Pb$_{2}$SeS (P4/mmm), (1+1) SL
functional: LDA
G$_{VRH}$: 33.79 GPa
modulus of elasticity (Hill average): 85.70 GPa
Hill-averaged Poisson ratio: 0.268
longitudinal wave velocity of the polycrystalline aggregate: 3.582 km s⁻¹
transverse wave speed c$_{T}$ in a polycrystalline solid: 2.016 km s⁻¹
elastic Debye temperature θ$_{D}$: 224.8 K

CsCl-type VRu
functional: LDA
average DOS within approximately ±0.4 eV of the Fermi level: 1.651 states/eV per atom

Mg$_{2}$ZnAl$_{2}$ (P2/m)
functional: PET-OMAD-S (machine-learned potential)
remark: doubtful
average volume per atom: 18.1 Å3/atom

SnZnS$_{2}$, two-dimensional (2D) nanosheet, bilayer, 0° twist, S at the hollow site
functional: HISS
theoretical band gap: 0.00 eV

PtGeTe (P2$_{1}$3)
functional: PET-MAD-S 1.6 (machine-learned potential)
ΔE$_{f}$: -0.50 eV/atom

Co8FeAg (P2/m), 1 + 1 superlattice
functional: GGA-PBEsol
theoretical band gap: 0.00 eV

V$_{6}$GaNi (P$\bar{4}$m2), (2+2) SL
functional: GGA-PBEsol
average volume per atom: 12.7 Å3/atom

FeCo$_{2}$Ir$_{2}$ZnGa$_{2}$ (P4mm), (1+1) SL
functional: HISS
theoretical band gap: 0.00 eV

SnGeSe$_{4}$ (P222$_{1}$), (2+2) SL
functional: GGA-PBEsol
ΔE$_{f}$: -0.24 eV/atom

Ta$_{3}$W$_{3}$Au$_{2}$ (R$\bar{3}$), (2+2) SL
functional: MS1
average DOS within approximately ±0.4 eV of the Fermi level: 0.883 states/eV per atom

rock-salt cadmium telluride (Fm$\bar{3}$m)
functional: PBEsol+SOC
average DOS within approximately ±0.4 eV of the Fermi level: 0.445 states/eV per atom

AgCu2I4 (P-42m)
functional: GGA-PBEsol
average volume per atom: 30.7 Å3/atom

HfTiZr$_{2}$Ta$_{4}$Ge$_{4}$ (P4mm), (1+1) SL
functional: PET-MAD-S 1.6 (machine-learned potential)
ΔE$_{f}$: -0.63 eV/atom

NbMo$_{4}$ (I4/m)
functional: r²SCAN
ΔE$_{f}$: -0.08 eV/atom

Pd$_{2}$AlGa (P4/mmm), (3+3) SL
functional: HSE06
bulk modulus B$_{0}$: 156 GPa

Cd$_{4}$SeTe$_{3}$ (R3m)
functional: HSE06
median photon energy hν for optical transitions: 5.203 eV